At the r2SCAN+rVV10 level, an inhibitor layer of ethanol (bound by EtOH + OH* → C2H5O* + H2O) on wurtzite-type CoO(0001) surface with a bridging OH coverage of 5.7 nm⁻² (model of the native oxide of Co) (1.40 nm² cell, 0.7 molecules per nm²) shows a highest occupied level of the slab (relative to vacuum) of -4.08 eV and a lowest unoccupied level of the slab (relative to vacuum) of -3.14 eV.